With DFT-r2SCAN, we obtain for Ta substituting for Ti (site 2 of 2) in HfZrTi2O8 (P2) (1 in 4) a lattice parameter a of 4.793 Å, a lattice constant b of 5.652 Å, a c lattice constant of 5.089 Å, an average distance from the impurity site to the 4 nearest atoms of 1.956 Å and a per-atom volume change ΔV/V_0 of 1.609 %.

Calculations on Si on the Al site (site 7 of 7) in triclinic Al4W (P1, #1) (1 in 24) with DFT-PBE yield a lattice parameter a of 5.231 Å, a lattice constant b of 5.265 Å, a c lattice constant of 9.296 Å, an average distance from the impurity site to the 11 nearest atoms of 2.775 Å and a per-atom volume change ΔV/V_0 of -0.519 %.